Cs2PtF6 (P-3m1); DFT (r2SCAN); total (electronic + ionic) dielectric constant: 5.7
monoclinic Fe<sub>2</sub>Se<sub>3</sub>S (Pm, No. 6); DFT (r2SCAN); total (electronic + ionic) dielectric constant: 22.7
rhombohedral FeAlF<sub>6</sub> (R-3, No. 148); r²SCAN+U and HSE06; total (electronic + ionic) dielectric constant: 6.3
tetragonal BaCaTe<sub>4</sub> (P4/nbm, No. 125); r²SCAN and r²SCAN+rVV10; total (electronic + ionic) dielectric constant: 12.8
orthorhombic Na<sub>2</sub>Li<sub>3</sub>CoO<sub>4</sub> (Pnnm, No. 58); r²SCAN+U and HSE06; total (electronic + ionic) dielectric constant: 9.5
monoclinic Pb<sub>5</sub>S<sub>2</sub>I<sub>6</sub> (C2/m, No. 12); r²SCAN and r²SCAN+rVV10; total (electronic + ionic) dielectric constant: 23.9
orthorhombic AgMgPt<sub>2</sub>O<sub>6</sub> (Cmmm, No. 65); r²SCAN and HSE06; total (electronic + ionic) dielectric constant: 11.5
TlCuAsO4 (C2/c); r²SCAN and HSE06; total (electronic + ionic) dielectric constant: 9.1
tetragonal MgCdS<sub>2</sub> (P-4m2, No. 115); DFT (r2SCAN); total (electronic + ionic) dielectric constant: 7.5
rhombohedral HfZr<sub>3</sub>S<sub>8</sub> (R-3m, No. 166); r²SCAN and r²SCAN+rVV10; total (electronic + ionic) dielectric constant: 29.1
triclinic BiZrO<sub>4</sub> (P-1, No. 2); DFT (r2SCAN); total (electronic + ionic) dielectric constant: 29.4
rhombohedral stannic sulfide (R-3m, No. 166); r²SCAN and r²SCAN+rVV10; total (electronic + ionic) dielectric constant: 12.9; vs expt.: SnS2 (P-3m1): static permittivity = 17.8 (in the basal plane, infrared reflectivity)
triclinic LaCuFeO<sub>4</sub>(O<sub>2</sub>) (P1, No. 1); r²SCAN+U and HSE06; total (electronic + ionic) dielectric constant: 11.4
rhombohedral CdZnSe<sub>2</sub> (R3m, No. 160); r²SCAN and r²SCAN+rVV10; total (electronic + ionic) dielectric constant: 9.8
monoclinic Pr<sub>3</sub>Si<sub>2</sub>O<sub>8</sub>Cl (C2/c, No. 15); DFT (r2SCAN); total (electronic + ionic) dielectric constant: 12.1
Zn2P2S7 (C2); DFT (r2SCAN); total (electronic + ionic) dielectric constant: 8.3